Formula  System  Theory  Remark  Result
trifluoroacetylacetone (enol) adsorbed on hydroxylated monoclinic HfO2(-111), with 2.3 terminal OH and 2.3 bridging OH per nm²  molecular adsorption, coverage 0.76 nm⁻²  rev-vdW-DF2//r2SCAN+rVV10  not checked against measurements; at best metastable, as a reacted form is lower in r2SCAN+rVV10  adsorption energy (negative if bound) -1.05 eV
CH$_{3}$CHCH$_{2}$ on Al/Co-terminated CoAl(110)  -  RPBE//rev-vdW-DF2  the same calculation in rev-vdW-DF2 missed its lab check  adsorption energy (negative if bound) -0.44 eV; formation energy (against CH4(g) and H2(g)) 2.60 eV
atomic O adsorbed on amorphous Si3N4 with 4.3 NH2 and 4.3 NH per nm²  at an adsorbate coverage of 0.86 per square nanometre  RPBE-D3//r2SCAN+rVV10  not checked against measurements; one small patch, and a learned potential made the glass; the surface is metastable, as it has a lower form; a bond of the surface opens  adsorption energy (negative if bound) -3.38 eV; adsorption energy (against half a free O2 molecule) -0.48 eV
HCl on the pristine trigonal α-quartz SiO$_{2}$ (0001) surface closed by siloxane bridges  molecular adsorption, coverage 0.70 nm⁻²  RPA+rSE@PBEsol//r2SCAN+rVV10  not checked against measurements  adsorption energy (negative if bound) -0.19 eV
AlH(CH3)Cl adsorbed on Al-terminated θ-CuAl2(001)  -  RPBE//rev-vdW-DF2  the same calculation in rev-vdW-DF2 missed its lab check  adsorption energy (negative if bound) -1.18 eV; formation energy (against Al(s), CH4(g), HCl(g) and H2(g)) -1.17 eV
SiHMe3 adsorbed on bare InP(110)  molecular adsorption, coverage 0.68 nm⁻²  RPBE-D3//r2SCAN+rVV10  the same calculation in r2SCAN+rVV10 missed its lab check  adsorption energy (negative if bound) -0.56 eV
HfCl4 adsorbed on GaAs(100)-(2×2), ending in As-S pairs  molecular adsorption, coverage 0.78 nm⁻²  ωB97M-V//r2SCAN+rVV10  not checked against measurements  adsorption energy (negative if bound) -1.06 eV
NHNH on the (111) surface of nickel  -  rev-vdW-DF2  this method missed its lab check  adsorption energy (negative if bound) -1.95 eV; formation energy (against NH3(g) and H2(g)) 1.30 eV
Si(nPr)(OMe)3 adsorbed on bare β-Mo2N(001)  coverage 0.69 per nm², intact  r2SCAN+rVV10  this method missed its lab check; the surface is metastable, as it has a lower form  adsorption energy (negative if bound) -2.51 eV
Ru(acac)2(CO)2 adsorbed on Ru(0001) precovered with 1.3 acac per nm²  1.59 nm² cell, acac: acetylacetonate  r2SCAN+rVV10//rev-vdW-DF2  the same calculation in rev-vdW-DF2 missed its lab check on clean surfaces  adsorption energy (negative if bound) -3.55 eV; change in adsorption energy from the clean surface (positive if weaker) 0.15 eV
Zr(NEtMe)4 adsorbed on bare Si(100), with buckled dimers (p(2×2))  molecular adsorption, coverage 0.42 nm⁻²  r2SCAN+rVV10  this method missed its lab check; partly dissociated, with a bond stretched by over 18%  adsorption energy (negative if bound) -4.31 eV
Hf(OMe)4 adsorbed on bare Cu2O(111)  coverage 0.81 per nm², intact  ωB97M-V//r2SCAN+rVV10  not checked against measurements; counts from the monomer, though the vapour can be largely dimers  adsorption energy (negative if bound) -3.82 eV